{"formula": "Si•(Si₂O) dangling bond near the SiO2/Si0.75Ge0.25(001) interface with the Si0.75Ge0.25 held to the Si in-plane lattice", "case": "at a depth of 0.8 Å in the Si0.75Ge0.25 from interface 2", "xc": "HSE06", "remark": "one site in one model; this method failed its lab check on Si and SiC", "vertical level above valence band of Si0.75Ge0.25 (charge +1 to 0) [eV]": 0.60, "relaxation energy after the vertical transition (charge +1 to 0) [eV]": 0.29, "vertical level above valence band of Si0.75Ge0.25 (charge 0 to +1) [eV]": -0.16, "relaxation energy after the vertical transition (charge 0 to +1) [eV]": 0.47, "mass-weighted displacement ΔQ between the charge states (+1/0) [amu^½ Å]": 3.0}